Simulation summary

r2SCAN meta-GGA run on fluorite-type PtSn2 (Fm-3m), +0.75% biaxial strain in the (111) plane finished: DOS near E_F (about ±0.2 eV) = 0.319 states/eV per atom, average electron speed at the Fermi level = 9.263 10⁵ m/s, E(ε) − E(0) = 0.998 meV atom⁻¹, average in-plane stress (tensile positive) = 0.982 GPa
WC run on InGa2 (I4/mmm) finished: DOS near E_F (about ±0.2 eV) = 0.411 states/eV per atom, average electron speed at the Fermi level = 13.54 10⁵ m/s
r2SCAN-L run on TiPt3Zn2 (P4/mmm) finished: DOS near E_F (about ±0.2 eV) = 0.618 states/eV per atom
DFT-LDA run on V (Pm-3n) finished: DOS near E_F (about ±0.2 eV) = 1.462 states/eV per atom
r2SCAN meta-GGA run on ZrV2S (Cmcm), lattice fixed to that of ZrTi2S finished: DOS near E_F (about ±0.2 eV) = 0.563 states/eV per atom, Voigt–Reuss–Hill shear modulus = 76.87 GPa, VRH-averaged elastic modulus E = 186.1 GPa, Poisson's ratio ν_H in the Hill approximation = 0.210, longitudinal acoustic velocity (polycrystalline average) = 6.058 km s⁻¹, aggregate shear-wave velocity V_S = 3.669 km s⁻¹
HSE06 hybrid DFT run on Pb4Se5S (C2/m) finished: DOS near E_F (about ±0.2 eV) = 0.233 states/eV per atom
AM05 run on L12 VPd3 finished: DOS near E_F (about ±0.2 eV) = 1.156 states/eV per atom, spin polarisation in the vicinity of the Fermi level = 89.22 %, maximum local spin moment = 1.282 Bohr magnetons
r2SCAN meta-GGA run on Sr3Al2In4 (C2/m) finished: DOS near E_F (about ±0.2 eV) = 0.354 states/eV per atom
r2SCAN meta-GGA run on TiNbN (P4/nmm), lattice fixed to that of ZrNbN finished: DOS near E_F (about ±0.2 eV) = 0.522 states/eV per atom, Voigt–Reuss–Hill shear modulus = 62.47 GPa, VRH-averaged elastic modulus E = 160.0 GPa, elastic stiffness c11 = 188.0 GPa, elastic stiffness c12 = 41.03 GPa, elastic stiffness c13 = 104.5 GPa
optB86b-vdW run on AlB2 (P6/mmm), +1% uniaxial strain parallel to [11-20] finished: DOS near E_F (about ±0.2 eV) = 0.125 states/eV per atom, E(ε) − E(0) = 1.419 meV atom⁻¹, uniaxial stress (tension positive) = 5.297 GPa
GGA-PBEsol run on Mg4CeNdSi4 (I4/mmm), strained +2.25% in shear between [110] and [001] finished: DOS near E_F (about ±0.2 eV) = 1.194 states/eV per atom, spin polarisation in the vicinity of the Fermi level = 65.94 %, maximum local spin moment = 3.275 Bohr magnetons, E(ε) − E(0) = -1.275 meV atom⁻¹, τ = 1.017 GPa
DFT-LDA run on MnCoPdAu6 (Cm) finished: DOS near E_F (about ±0.2 eV) = 0.919 states/eV per atom, spin polarisation in the vicinity of the Fermi level = -66.65 %, maximum local spin moment = 3.946 Bohr magnetons
DFT-LDA run on Pd5PbSb (P4/mmm) finished: DOS near E_F (about ±0.2 eV) = 0.397 states/eV per atom
GGA-PBEsol run on CuO (P42/mmc) finished: DOS near E_F (about ±0.2 eV) = 0.548 states/eV per atom, average electron speed at the Fermi level = 3.049 10⁵ m/s
GGA-PBEsol run on Ti6MnCo (I4/mmm) finished: DOS near E_F (about ±0.2 eV) = 1.188 states/eV per atom
BEEF-vdW run on SmNi2Sb2 (I4/mmm) (remark: not the ground state) finished: DOS near E_F (about ±0.2 eV) = 1.828 states/eV per atom, spin polarisation in the vicinity of the Fermi level = 72.29 %, maximum local spin moment = 5.525 Bohr magnetons
OFR2 run on HfBi (P6_3/mmc) finished: DOS near E_F (about ±0.2 eV) = 0.513 states/eV per atom
r2SCAN+SOC run on CaRh3Si2 (P6/mmm) finished: DOS near E_F (about ±0.2 eV) = 0.278 states/eV per atom
r2SCAN-L run on NbPd (P4/mmm) finished: DOS near E_F (about ±0.2 eV) = 0.807 states/eV per atom, average electron speed at the Fermi level = 5.013 10⁵ m/s
DFT-LDA run on CaFeSn2 (Cmcm) finished: DOS near E_F (about ±0.2 eV) = 0.809 states/eV per atom, maximum local spin moment = 1.876 Bohr magnetons
GGA-PBEsol run on UCoGa (P-62m), biaxial ε_∥ = +2.4%, (0001) plane finished: DOS near E_F (about ±0.2 eV) = 1.466 states/eV per atom, spin polarisation in the vicinity of the Fermi level = 56.62 %, maximum local spin moment = 1.118 Bohr magnetons, E(ε) − E(0) = 9.357 meV atom⁻¹, average in-plane stress (tensile positive) = 3.567 GPa
AM05 run on Zr3B2 (P4/mbm) finished: DOS near E_F (about ±0.2 eV) = 1.044 states/eV per atom
WC run on Pb3Si (Pmma) finished: DOS near E_F (about ±0.2 eV) = 0.266 states/eV per atom
OFR2 run on Hf5Fe (C2/m), +1% uniaxial strain parallel to [001] finished: DOS near E_F (about ±0.2 eV) = 1.044 states/eV per atom